First-principles data

[PET-OMat-S (machine-learned potential)] Mn2PtNi5 (Pmmm), +2% [100] uniaxial strain: energy relative to the unstrained cell = 2.214 meV/atom, uniaxial stress, positive in tension = 3.090 GPa
[PET-OMat-S (machine-learned potential)] MnCoPd2 (Pmmm), under biaxial strain of +2.4% in the (100) plane, other dimensions fixed: energy relative to the unstrained cell = 15.92 meV/atom, mean in-plane stress, positive in tension = 7.236 GPa
[rev-vdW-DF2] SiO2 (Cc), -3.6% uniaxial strain along [010]: energy relative to the unstrained cell = 3.929 meV/atom, uniaxial stress, positive in tension = -2.543 GPa
[PET-OMat-S (machine-learned potential)] Li2SrNb2O7 (Cmcm), -1.5% biaxial strain in the (001) plane: energy relative to the unstrained cell = 3.377 meV/atom, mean in-plane stress, positive in tension = -3.056 GPa
[PBEsol+D3(BJ)] HgZn3Se2Te2 (P3m1), under biaxial strain of +3% in the (0001) plane, other dimensions fixed: energy relative to the unstrained cell = 16.15 meV/atom, mean in-plane stress, positive in tension = 3.024 GPa
[r²SCAN+D3(BJ)-ATM] rock-salt CaO (Fm-3m), +3% biaxial strain in the (001) plane, other dimensions held: energy relative to the unstrained cell = 20.57 meV/atom, mean in-plane stress, positive in tension = 7.377 GPa
[revPBE] Ga2NP (P3m1), biaxial ε∥ = +3%, (0001) plane (remark: doubtful: it includes the strain energy of another functional's geometry): energy relative to the unstrained cell = 10.22 meV/atom
[DFT-PBE] AlI3, two-dimensional crystal, biaxial strain ε∥ = +1%: energy relative to the unstrained cell = 1.003 meV/atom, mean in-plane stress, positive in tension = 0.332 N/m
[ADP (force field)] TaCu (R-3m), under biaxial strain of +2.25% in the (0001) plane, other dimensions fixed (remark: doubtful: it relaxed to a cell whose proportions differ from the given one's by over 8%): energy relative to the unstrained cell = 16.57 meV/atom, mean in-plane stress, positive in tension = 7.012 GPa
[PBE+D3(BJ)] CuAu-ordered GaAlN2 (P-4m2), biaxial ε∥ = +1.5%, (110) plane: energy relative to the unstrained cell = 3.924 meV/atom, mean in-plane stress, positive in tension = 3.689 GPa
[PET-OMat-S (machine-learned potential)] NaH2AlCO5 (Imma), +2% strain along [001], no Poisson relaxation: energy relative to the unstrained cell = 1.070 meV/atom, uniaxial stress, positive in tension = 1.679 GPa
[DFT-PBE] Ge2N2O (Cmc21), biaxial ε∥ = -0.8%, (001) plane: energy relative to the unstrained cell = 1.198 meV/atom, mean in-plane stress, positive in tension = -1.603 GPa